Simulation summary

Within LAK on r2SCAN geometries, an O atom (bonded to 3 In; 2.81 Å from the defect) at an O vacancy holding two H (charge 0; as two H on metals; the missing O was bonded to 2 In and 1 Ga; nearest metals In at 1.8 Å, Ga at 2.0 Å, In at 2.9 Å, Zn at 3.1 Å and In at 3.3 Å) in a-In–Ga–Zn–O with cation ratio In:Ga:Zn = 3:1:1 (remark: such values missed their lab check; a learned potential made the glass; includes a lasting rearrangement of the glass) is found to have a nuclear quadrupole coupling constant C_Q of ¹⁷O of 3.06 MHz.
An O atom (bonded to 4 Zn; 3.92 Å from the defect) at interstitial H (charge +1; as a hydroxyl; nearest metals Zn at 2.3 Å, Zn at 2.5 Å, Zn at 2.5 Å, In at 2.6 Å and Zn at 2.7 Å) in amorphous indium-zinc oxide (1:2 In:Zn) was studied in LAK on r2SCAN geometries (remark: such values missed their lab check; a learned potential made the glass), where its nuclear quadrupole coupling constant C_Q of ¹⁷O equals 1.18 MHz.